Simulation summary

| Formula | System | Method | Remark | Estimated outward kinetic energy of the ejected SiF after a recoil of 8.685 eV [eV] | Estimated outward kinetic energy of the ejected SiF after a recoil of 9.275 eV [eV] |
|---|---|---|---|---|---|
| (100) face of silicon, 2×1 reconstructed and covered with one hydrogen per dimer atom, after 0.8 hydrogen atoms per square nanometer are swapped for fluorine | recoil ejection of SiF from the surface, kick along the outward normal to the group SiF as a whole, which has 3 Si-Si bonds to the surface and whose Si lies 1.51 Å below the highest atom, 1.18 nm² cell at 0 K | r2SCAN molecular dynamics | not checked against measurements | 0.29 | 1.12 |